Simulation summary

Crystal, Symmetry, Theory, Remark, Mixing energy relative to KReF6 and KMnF6 in the R-3m structure [meV/atom]
K2MnReF12, R-3m, MS-PBEl, doubtful: it includes the strain energy of another functional's geometry, -91.33